We ran r2SCAN meta-GGA on CeSiO<sub>4</sub> (cerium(IV) silicate) in I4<sub>1</sub>/amd and found that its optical dielectric constant calculated with r2SCAN is 5.19. When InCdSbTe in R3m is calculated with r2SCAN meta-GGA, the optical dielectric constant calculated with r2SCAN is 10.96. When Zn<sub>3</sub>Ag<sub>2</sub>F<sub>8</sub> in C2/m is calculated with r2SCAN meta-GGA, the optical dielectric constant calculated with r2SCAN is 2.58. When In<sub>4</sub>ZnP<sub>4</sub>S in R3m is calculated with r2SCAN meta-GGA, the optical dielectric constant calculated with r2SCAN is 8.71. When Na2ZrS3 in C2/m is calculated with r2SCAN meta-GGA, the optical dielectric constant calculated with r2SCAN is 5.58. When K<sub>2</sub>SiAs<sub>2</sub> in Ibam is calculated with r2SCAN meta-GGA, the optical dielectric constant calculated with r2SCAN is 5.62. We ran r2SCAN meta-GGA on Ba2SrTeO6 in R-3 and found that its optical dielectric constant calculated with r2SCAN is 3.63. We ran r2SCAN meta-GGA on Sc2SiO5 in C2/c and found that its optical dielectric constant calculated with r2SCAN is 3.49. We ran r2SCAN meta-GGA on MgH<sub>2</sub> (magnesium hydride) in Pbca and found that its optical dielectric constant calculated with r2SCAN is 4.20. When LaHfF7 in P21 is calculated with r2SCAN meta-GGA, the optical dielectric constant calculated with r2SCAN is 2.19. We ran r2SCAN meta-GGA on CaGeO<sub>3</sub> (calcium metagermanate) in P2<sub>1</sub>/c and found that its optical dielectric constant calculated with r2SCAN is 3.14. We ran r2SCAN meta-GGA on Ga<sub>2</sub>Cu<sub>2</sub>Te<sub>3</sub>Se in C2 and found that its optical dielectric constant calculated with r2SCAN is 11.16. When SnTl<sub>2</sub>Li<sub>2</sub>Te<sub>4</sub> in Ibam is calculated with r2SCAN meta-GGA, the optical dielectric constant calculated with r2SCAN is 8.45. We ran r2SCAN meta-GGA on Mg3CdTe4 in P-4m2 and found that its optical dielectric constant calculated with r2SCAN is 5.47. When PtCa<sub>4</sub>O<sub>6</sub> in R-3c is calculated with r2SCAN meta-GGA, the optical dielectric constant calculated with r2SCAN is 4.33. When AlZnPSe in Pmn2<sub>1</sub> is calculated with r2SCAN meta-GGA, the optical dielectric constant calculated with r2SCAN is 6.82. We ran r2SCAN meta-GGA on pyrochlore Y2Ti2O7 in Fd-3m and found that its optical dielectric constant calculated with r2SCAN is 5.38. When AlZnAg<sub>2</sub>F<sub>7</sub> weberite is calculated with r2SCAN meta-GGA, the optical dielectric constant calculated with r2SCAN is 2.52. We ran r2SCAN meta-GGA on sillimanite (Al<sub>2</sub>SiO<sub>5</sub>) and found that its optical dielectric constant calculated with r2SCAN is 2.74. We ran r2SCAN meta-GGA on trirutile magnesium tantalate and found that its optical dielectric constant calculated with r2SCAN is 4.69. When Rb<sub>3</sub>Ta(O<sub>2</sub>)<sub>4</sub> (rubidium tetraperoxotantalate) in I-42m is calculated with r2SCAN meta-GGA, the optical dielectric constant calculated with r2SCAN is 2.61. We ran r2SCAN meta-GGA on LiC<sub>6</sub>O<sub>5</sub>N<sub>2</sub>H<sub>5</sub> in P2<sub>1</sub>/m and found that its optical dielectric constant calculated with r2SCAN is 2.80. When NdLiO<sub>2</sub> in P2<sub>1</sub>/c is calculated with r2SCAN meta-GGA, the optical dielectric constant calculated with r2SCAN is 4.10. When Mg2HgCdS4 in I-42m is calculated with r2SCAN meta-GGA, the optical dielectric constant calculated with r2SCAN is 5.01. We ran r2SCAN meta-GGA on Mg<sub>5</sub>Te<sub>4</sub>S in I-4m2 and found that its optical dielectric constant calculated with r2SCAN is 4.83. When In<sub>5</sub>As<sub>3</sub>S<sub>3</sub> in Cm is calculated with r2SCAN meta-GGA, the optical dielectric constant calculated with r2SCAN is 8.10. When MgBa<sub>2</sub>AsP in Cmc2<sub>1</sub> is calculated with r2SCAN meta-GGA, the optical dielectric constant calculated with r2SCAN is 7.73. We ran r2SCAN meta-GGA on Cd3Te2S in Imm2 and found that its optical dielectric constant calculated with r2SCAN is 6.95. When SnGeS<sub>3</sub> in P2<sub>1</sub>/c is calculated with r2SCAN meta-GGA, the optical dielectric constant calculated with r2SCAN is 7.18. When OsEr<sub>4</sub>Br<sub>4</sub> in C2/c is calculated with r2SCAN meta-GGA, the optical dielectric constant calculated with r2SCAN is 7.26. When La<sub>2</sub>Sr<sub>2</sub>O<sub>5</sub> in Cmce is calculated with r2SCAN meta-GGA, the optical dielectric constant calculated with r2SCAN is 4.24. We ran r2SCAN meta-GGA on AlZnAsSe in Pmn2<sub>1</sub> and found that its optical dielectric constant calculated with r2SCAN is 7.28.